[DFT (PBEsol)] B5PAs3Sb in R3m, +0.5% (0001) biaxial strain: hole effective mass (harmonic mean over directions) = 0.288 m_e, energy relative to the unstrained structure = 0.726 meV per atom, average in-plane stress (σ_xx + σ_yy)/2 (tensile > 0) = 1.706 GPa
[DFT (PBEsol)] AuNa5As2 in R-3m: hole effective mass (harmonic mean over directions) = 0.416 m_e, shear modulus (VRH average) = 10.73 GPa, aggregate Young's modulus Y (VRH) = 28.64 GPa, elastic modulus C11 = 49.70 GPa, elastic modulus C12 = 26.69 GPa
[r2SCAN meta-GGA] KClF6 in R-3m, +0.8% biaxial strain in the (11-20) plane (remark: doubtful): hole effective mass (harmonic mean over directions) = 4.274 m_e
[WC] CdLi2SiSe2Te2 in Fmm2 (remark: doubtful): hole effective mass (harmonic mean over directions) = 0.656 m_e
[r2SCAN meta-GGA] Y4S3O4 in Amm2, 3 GPa: hole effective mass (harmonic mean over directions) = 0.905 m_e
[LAK] CdKGeO3F in P-6m2 (remark: doubtful): hole effective mass (harmonic mean over directions) = 3.189 m_e
[r2SCAN meta-GGA] SnBeLi2Se4 in I-4, 1 GPa: hole effective mass (harmonic mean over directions) = 0.541 m_e
[HLE17] K2CAs2 in C2/m (remark: doubtful): hole effective mass (harmonic mean over directions) = 1.966 m_e
[r2SCAN meta-GGA] Cd2Zn5S4Se3 in R3m: hole effective mass (harmonic mean over directions) = 0.479 m_e
[TASK] elemental nitrogen in P6_3/mmc, (0001)-plane biaxial strain: +2%, cell clamped out of plane (remark: doubtful): hole effective mass (harmonic mean over directions) = 3.262 m_e
[DFT (PBEsol)] GaInBa2O5 in Cm, -0.5% (001) biaxial strain: hole effective mass (harmonic mean over directions) = 3.529 m_e, energy relative to the unstrained structure = 0.455 meV per atom, average in-plane stress (σ_xx + σ_yy)/2 (tensile > 0) = -0.764 GPa
[rev-vdW-DF2] BiNS2F6 in Cmmm (remark: doubtful): hole effective mass (harmonic mean over directions) = 3.833 m_e